DFT results

compound; case; method; remark; result
hydrogenated amorphous silicon carbonitride (SiCN:H) with 39% H (modelled as Si36N22C28H54); one H2 molecule, at one cell's bottleneck, in a ring of 13 Si, 10 C and 3 N atoms, centred 1.99 Å from the nearest atom of the undisturbed glass, closest contact H to H 2.13 Å; transition-state theory on r2SCAN+rVV10; "not checked against measurements; the glass is a bond-switching model; uncertain by an order of magnitude or more; a real film may be far more permeable"; "log10 permeability coefficient (mol m⁻¹ s⁻¹ Pa⁻¹) for that cell at 25 °C, dilute gas -17.1; log10 permeability coefficient (mol m⁻¹ s⁻¹ Pa⁻¹) for that cell at 200 °C, dilute gas -15.4; log10 permeability coefficient (mol m⁻¹ s⁻¹ Pa⁻¹) for that cell at 400 °C, dilute gas -14.4"
a-InGaZnO (In:Ga:Zn = 2:1:3); "O atom (bonded to 2 In, 1 Ga and 1 Zn; 3.28 Å from the defect) at an O vacancy (charge 0; the missing O was bonded to 1 In, 1 Ga and 2 Zn; nearest metals Zn at 1.7 Å, In at 1.7 Å, Ga at 2.0 Å, Zn at 2.4 Å and Zn at 3.5 Å)"; r2SCAN meta-GGA; "such values missed their lab check; a learned potential made the glass; it may ionize in a larger cell; includes a lasting rearrangement of the glass"; "¹⁷O quadrupolar coupling constant C_Q 3.00 MHz; EFG tensor asymmetry 0.85"
formation of the NbI3⁺/I⁻ ion pair in electron collisions with free NbI4 molecules; -; B2GP-PLYP-D3(BJ)//ωB97X-D3(BJ); not checked against measurements; thermodynamic threshold (T = 0 K) 7.37 eV
low-density amorphous InGaZnO4 (4.75 g/cm³); In atom (bonded to 5 O at 2.12 to 2.24 Å), defect-free, quenched sample 7; LAK on r2SCAN geometries; "such values missed their lab check, which had only other elements; a learned potential made the glass"; ¹¹⁵In quadrupole coupling C_Q (eQV_zz/h) -145 MHz
pristine rhodium (111) substrate; Al atom (bonded to 2 Cl and C, and to 3 Rh of the surface) of intact adsorbed AlMeCl2, coverage 1.01 per nm²; RPBE ΔSCF on r2SCAN+rVV10 geometries; "its lab check passed, but had no case like this; its calibration, in a metal, may not carry over"; Al 2p3/2 BE (vs. E_F, one-point calibration to experiment) 73.39 eV
EtI adsorbed on Si0.5Ge0.5(100)-(2×1), with one H on each dimer atom; coverage 0.82 per nm², intact; RPBE-D3//r2SCAN+rVV10; "not checked against measurements; one random arrangement of the alloy"; ΔE_ads (negative means binding) -0.34 eV
(Sr, H) co-doped rutile TiO2 (1 Ti-site Sr and 2 interstitial H in 16 f.u.); lowest arrangement found, stress-free, space group P1, the ideal rutile cell's axes a ≤ b; DFT (PBEsol); "not checked against measurements; the rutile cell can't hold a distortion that may lower it; undoped rutile TiO2 comes out much too soft; includes local shifts around the defects"; "mean Ti polar displacement ⟨u_a⟩ 0.010 angstrom; site-averaged Ti polar displacement δ_b 0.046 angstrom; c component of the average Ti polar displacement 0.007 angstrom; ionic polarization P_ion (nominal charges) 9.5 μC/cm2"
alpha-quartz silicon(IV) oxide; pair made of the O vacancy and a Sn-on-Si substitution, net spin 0 μB at charge +2 and 1 μB at charge +1; r2SCAN meta-GGA; "it has rearranged away from the named sites; one charge is never the lowest (negative U); an unsure charge correction; this method missed its lab check"; "(2+/+) defect level above the top of the valence band 1.13 eV; (2+/+) defect level below the bottom of the conduction band 5.47 eV"